1. Bi2Te2S, two-dimensional crystal: DFT-PBE unit-cell edge length a 4.280 Å, mean nearest-neighbour (NN) spacing 3.039 Å, distance between the outermost atomic planes 7.089 Å, distance from bismuth to the closest atom in its first coordination shell 3.032 Å, longest Bi–X distance (X = first-shell neighbor) 3.050 Å
2. 2H-SiGe, under an applied pressure of 2 GPa: DFT-r2SCAN unit-cell edge length a 3.873 Å, lattice constant c 6.405 Å, ρ_calc 4.019 g/cm³, mean nearest-neighbour (NN) spacing 2.378 Å, mean distance between the germanium site and the 4 closest atoms 2.382 Å
3. NaNbO3 (R3m), -1.5% biaxial strain in the (0001) plane: DFT-PBE unit-cell edge length a 5.547 Å, lattice constant c 7.061 Å, ρ_calc 4.339 g/cm³, longest O–X distance (X = first-shell neighbor) 2.106 Å, (0001) out-of-plane strain 1.321 %; vs experimental value: unstrained NaNbO3 (natroniobite): density = 4.4 g/cm³ (natural mineral, specific gravity)
4. NbWTe4, sheet: DFT-PBE unit-cell edge length a 3.604 Å, lattice constant b 6.246 Å, mean nearest-neighbour (NN) spacing 2.757 Å, distance between the outermost atomic planes 3.834 Å, distance from niobium to the closest atom in its first coordination shell 2.798 Å, longest Nb–X distance (X = first-shell neighbor) 2.830 Å